First-principles data

Formula  Case  Method  Remark  Result
amorphous Al2O3 with 7.2 OH per nm²  bis(ethylbenzene)molybdenum adsorbed on a full inhibitor layer of bis(dimethylamino)dimethylsilane (bound by SiMe2(NMe2)2 + H* → SiC4H12N* + C2H7N; 1.8 per nm²), 1.11 nm² cell  optB88-vdW//r2SCAN+rVV10  not checked against measurements; crowded by its periodic images; one patch of a glass that a learned potential made; the slab has a lower form  energy change on adsorption of the intact molecule (negative if bound) -1.08 eV
Σ25 (430)[001] symmetric tilt grain boundary in fluorite NiSi2  -  r2SCAN meta-GGA  not checked against measurements  grain boundary energy (γgb) 0.871 J m-2; Vxs/A 0.16 Å